Computed values

DFT-LDA predicts that InAl2P2As [P3m1] has an atomic volume of 22.3 Å^3/atom.
r2SCAN meta-GGA gives NaV4O8 [C2/m, no. 12] a magnetic moment per atom of 0.08 μB/atom.
DFT (PBEsol) predicts that ZnCNi3 [Pm-3m, no. 221] has an electronic density of states near the Fermi level (within about 0.2 eV) of 0.817 states/eV per atom.
DFT (PBEsol) gives paraelectric LiTaO3 an a of 5.183 Å, a length of lattice vector c of 13.66 Å, a crystallographic density D_x of 7.392 g/cc, a nearest-neighbor distance averaged over all atoms of 1.971 Å, a shortest O nearest-neighbour distance of 1.968 Å and a first-shell O bond distance (max.) of 1.981 Å. Experiment gives LiTaO3 (R-3c) a = 5.22, c = 13.763 Å (trigonal). Experiment gives LiTaO3 (R3c) a density of 7.456 g/cm³ (single crystal, congruent composition).
HSE06@PBE predicts that Cd5HgS2Se4 [P3m1, no. 156] (under biaxial strain of +2.4% in the (0001) plane) has a calculated band gap E_g of 1.02 eV.
MACE-MPA-0 (machine-learned potential) predicts that W2MoSi6 [C222, no. 21] (under biaxial strain of +0.75% in the (001) plane) has an atomic volume of 13.5 Å^3/atom.
DFT (PBEsol) gives Zr2TiGeO8 [Cm, no. 8] (at a pressure of 15 GPa) a calculated min. direct gap of 3.614 eV.
DFT (PBEsol) predicts that Sn4SeTe3 [C2/m] has a formation enthalpy of -0.32 eV per atom.
MACE-MPA-0 (machine-learned potential) gives TaW [Cmmm] (remark: without LO-TO splitting) a top zone-centre optical mode of 180 cm⁻¹.
DFT (PBEsol) predicts that BaSi2O5 [C2/m, no. 12] has a hole effective mass m_h* harmonically averaged over directions of 2.198 m₀.
DFT-LDA predicts that ordered WSe0.25S1.75 [R3m, no. 160] (under biaxial strain of +0.5% in the (0001) plane) has an atomic volume of 17.6 Å^3/atom.
rVV10 gives gamma-GaSe (under biaxial strain of +1.5% in the (0001) plane) a lowest optical phonon frequency at Γ (imaginary shown as negative) of 54.57 cm⁻¹.
optB86b-vdW predicts that WMo3S8 [Pmm2] (+3% biaxial strain in the (010) plane, other dimensions held) has an electron effective mass m* of 0.59 m₀.
MS2 gives LiAg3Pd2H4 [Amm2, no. 38] an electronic density of states near the Fermi level (within about 0.2 eV) of 0.125 states/eV per atom.
DFT (PBE) gives TaGe [I-4m2, no. 119] a calculated band gap E_g of 0.00 eV.
r2SCAN meta-GGA gives TaNbHfN3 [Amm2, no. 38] an atomic volume of 11.1 Å^3/atom.
DFT (PBE) gives Ga5AsSb4 [Imm2] an a of 4.336 Å, a b-axis lattice constant of 21.66 Å, a length of lattice vector c of 6.115 Å, a crystallographic density D_x of 5.266 g/cc and a nearest-neighbor distance averaged over all atoms of 2.614 Å.
r2SCAN meta-GGA predicts that ScIn2YN4 [P3m1, no. 156] (under biaxial strain of +1.5% in the (11-20) plane) has a lattice strain perpendicular to the (11-20) planes of -1.506 %.
DFT (PBE) predicts that In2GaNAs2 [Imm2, no. 44] has a formation enthalpy of -0.02 eV per atom.
DFT (PBEsol) gives MnNbO4 [P2/c, no. 13] (remark: not the ground state) an electronic density of states near the Fermi level (within about 0.4 eV) of 0.272 states/eV per atom, a spin polarisation near the Fermi level of 91.92 % and a largest local magnetic moment (spin contribution) of 3.081 Bohr magnetons.
DFT-LDA predicts that Hf3Zr2S5Te5 [P3m1] (+1.5% biaxial strain in the (0001) plane) (remark: doubtful) has an electronic density of states near the Fermi level (within about 0.4 eV) of 0.209 states/eV per atom.
DFT (PBEsol) gives In2Ga8As5Sb5 [Cm] (+2% biaxial strain in the (001) plane) (remark: doubtful) a total energy per atom referenced to zero strain of 6.136 meV atom⁻¹.
DFT (PBEsol) predicts that ordered CdS0.8Se0.2 [R3m, no. 160] (under biaxial strain of +1.6% in the (10-10) plane) has a length of lattice vector c of 51.81 Å, a crystallographic density D_x of 4.949 g/cc, a nearest-neighbor distance averaged over all atoms of 2.548 Å, a shortest Se nearest-neighbour distance of 2.613 Å, a first-shell Se bond distance (max.) of 2.651 Å and a lattice strain perpendicular to the (10-10) planes of -1.778 %.
PBE+D3(BJ) gives ordered Ge0.5Si2.5N4 [Pm, no. 6] a calculated band gap E_g of 4.11 eV.
PBE+D3(BJ) predicts that rutile SnO2 [P4_2/mnm, no. 136] (+1.5% shear deformation between [100] and [001]) has a calculated min. direct gap of 0.204 eV. As measured, unstrained SnO2 (tetragonal, P42/mnm) has a band gap of 3.6 eV.
HSE06 hybrid DFT predicts that ordered AlP0.5As0.5 [P-4m2, no. 115] has a calculated band gap E_g of 2.08 eV.
DFT (PBEsol) gives RuRh [R-3m] (-0.75% biaxial strain in the (11-20) plane) (remark: doubtful: the average over energy may be far from the value at the Fermi level itself, and can even change the other way) an electronic density of states near the Fermi level (within about 0.2 eV) of 1.017 states/eV per atom.
MACE-MPA-0 (machine-learned potential) gives LaLuTa2O8 [C2, no. 5] an arithmetic mean of the Voigt and Reuss shear moduli of 60.61 GPa, an E_VRH of 159.4 GPa, a Poisson's ratio ν_H in the Hill approximation of 0.315, a polycrystalline longitudinal elastic wave velocity v_l of 5.119 km s⁻¹, a polycrystalline transverse sound velocity of 2.661 km s⁻¹ and a θ_D from elastic constants of 377.1 K.
DFT (PBE) predicts that a 2D sheet of AgP2BiTe6 has a nearest-neighbor distance averaged over all atoms of 2.554 Å, a thickness excluding van der Waals radii of 3.725 Å, an a of 7.193 Å and an average Te-site bond length (first coordination sphere) of 2.489 Å.
DFT (PBE) gives CuO [P4_2/mmc, no. 131] (uniaxial strain ∥ [100]: -2%) an electronic density of states near the Fermi level (within about 0.2 eV) of 0.567 states/eV per atom, a mean carrier speed at the Fermi energy of 2.897 10⁵ m/s, a total energy per atom referenced to zero strain of 2.406 meV atom⁻¹ and a uniaxial stress σ (positive in tension) of -3.087 GPa.
DFT (PBEsol) gives TaNbO5 [P2/m, no. 10] (under biaxial strain of -1% in the (010) plane) (remark: doubtful) an electron effective mass m* of 0.62 m₀.
rVV10 predicts that ZnSnO2 [P4mm] (remark: doubtful) has a hole effective mass m_h* harmonically averaged over directions of 1.297 m₀.